Within PBEsol+D3, trigonal Ca2SrN2 (#164) is found to have a conduction-band effective mass of 0.26 m₀. monoclinic Ni6PtCo2 (#12) was studied in GGA-PBEsol, where its average volume per atom equals 11.0 Å³ per atom. The (001) surface of cubic RhNaF6 (#225) (4.2 Å film) was studied in GGA-PBEsol, where its DOS near EF (about ±0.2 eV) equals 0.919 states/eV per atom, its DOS spin polarization near EF equals -99.97 % and its maximum local spin moment equals 1.021 μ_B. Within r²SCAN, neutral V_{Y} (site 2 of 2) in rhombohedral Sc4Y3N7 (#166) (42-atom cell) is found to have an average outward displacement of the defect's nearest neighbors of 0.164 Å and a greatest distance moved by any host atom of 0.165 Å. The (10-11) surface of trigonal Mg2BaP2O8 (#147) (4.0 Å film) was studied in HSE06, where its electron affinity (EA) equals 1.75 eV. Within r²SCAN+SOC, P substituting for C (site 4 of 4) in Ta5V2C7 (R-3m) (14.3% P) is found to have a DOS near EF (about ±0.4 eV) of 0.421 states/eV per atom. A 2D slab of rhombohedral IrLi2Cl6 (#148) (2 layers) was studied in r²SCAN+rVV10, where its mean nearest-neighbor separation equals 2.369 Å, its thickness between the outermost atoms equals 8.273 Å and its avg. interlayer spacing equals 5.616 Å. Within GGA-PBEsol, monoclinic Ni3Mn3PtFe (#6) is found to have a D_calc of 10.39 g/cm³, a mean nearest-neighbor separation of 2.440 Å, a cell length a of 5.009 Å, a unit cell dimension b of 4.089 Å, a lattice parameter c of 5.022 Å and a lattice angle β of the conventional cell of 113.1 degrees. Within MACE-MPA-0 (machine-learned potential), tetragonal Pt3V2 (#139) is found to have a lowest zone-center optical phonon frequency (negative if imaginary) of 55.63 cm^-1. Within BLYP, neutral Li_{i} in monoclinic PdNa2O3 (#12) (36-atom cell, from the pure elements) (remark: doubtful: it includes the strain energy of another functional's geometry) is found to have a formation energy E_f of -0.20 eV. triclinic Ir4Ca4SO13 (#1) (middle pair) was studied in HSE06 (remark: doubtful: it includes the strain energy of another functional's geometry), where its pair association energy (negative favors association) equals -1.136 eV. Neutral Ti_{Si} (7-fold site) in monoclinic Ni2CoTiSi2 (#11) (24-atom cell) was studied in r²SCAN, where its DOS near EF (about ±0.4 eV) equals 0.604 states/eV per atom. The (11-20) surface of rhombohedral Ba2PI (#166) (7.0 Å film) was studied in GGA-PBEsol, where its E_surf equals 0.59 J m⁻². Within r²SCAN, neutral V_{Sn} (site 2 of 2) in tetragonal Sn3InLa12 (#123) (32-atom cell, from the pure elements) is found to have a formation energy E_f of 4.09 eV. The (110) surface of tetragonal CoRh (#141) (10.2 Å film) was studied in GGA-PBEsol, where its net magnetization equals 1.04 Bohr magnetons per atom. Within SevenNet-l3i5 (machine-learned potential), neutral V_{Cu} (7-fold site) in trigonal Y2Cu2GeSn (#156) (24-atom cell, from the pure elements) is found to have a formation energy E_f of 0.65 eV. Within r²SCAN, triclinic SnAg2GeSi2P6 (#1) is found to have a formation energy from the elements of -0.07 eV per atom. orthorhombic BiCa8As3O2 (#38) was studied in r²SCAN, where its orientationally averaged effective hole mass (harmonic average) equals 0.335 m₀ and its mixing energy relative to Ca4Bi2O and Ca4As2O in the I4/mmm structure equals 11.91 meV per atom. Within MEAM (force field), the (100) surface of Co2Cu5 (Immm) (4.9 Å film) is found to have an E_surf of 1.50 J m⁻². tetragonal NiPt4Co3 (#139) was studied in r²SCAN, where its cell length a equals 3.808 Å and its lattice parameter c equals 14.69 Å. Within HSE06, the (100) surface of orthorhombic GaNi2Y2 (#71) (8.3 Å film) is found to have a work function Φ of 3.51 eV. Within r²SCAN, neutral Zr_{Sc} (site 2 of 3) in monoclinic ZrSc5P6 (#12) (36-atom cell, from the pure elements) is found to have a formation energy E_f of 0.25 eV. tetragonal Al3CuRu2 (#129) was studied in SevenNet-l3i5 (machine-learned potential), where its formation energy from the elements equals -0.59 eV per atom. The (101) surface of tetragonal GaKPo2 (#140) (5.5 Å film) was studied in HISS, where its valence band maximum below the vacuum level equals 4.85 eV. Neutral v_{Pt} in orthorhombic Pd6Pt2V (#69) (27-atom cell) was studied in r²SCAN, where its average outward displacement of the defect's nearest neighbors equals -0.051 Å and its greatest distance moved by any host atom equals 0.188 Å. Within GGA-PBEsol, tetragonal PdPt3Hf2 (#99) (remark: without LO-TO splitting) is found to have a highest Γ-point phonon frequency of 176 cm^-1. Within r²SCAN+D3(BJ)-ATM, SbTeBr (C2/m) is found to have a calculated widest DOS gap near the Fermi level EF of 0.942 eV and a calculated HOMO-LUMO gap of 0.942 eV. The (11-20) surface of hexagonal Co3Ir (#187) (6.4 Å film) was studied in HSE06, where its net magnetization equals 1.67 Bohr magnetons per atom. Within PET-OMat-S+D3(BJ) (machine-learned potential), the (100) surface of orthorhombic ordered Hg0.5Zn0.5Te (#33) (3.8 Å film) is found to have an E_surf of 0.30 J m⁻². Ti2CF2 MXene was studied in r²SCAN+D3(BJ), where its DOS near EF (about ±0.2 eV) equals 0.354 states/eV per atom. Within GGA-PBEsol, the (001) surface of orthorhombic Pt3RhNb (#63) (3.9 Å film) is found to have a DOS near EF (about ±0.2 eV) of 0.934 states/eV per atom. The (100) surface of orthorhombic In3P2As (#31) (8.4 Å film) was studied in HSE06, where its mean nearest-neighbor separation equals 2.544 Å, its film thickness (nucleus to nucleus) equals 7.043 Å and its separation of the closest pair of atoms equals 2.517 Å.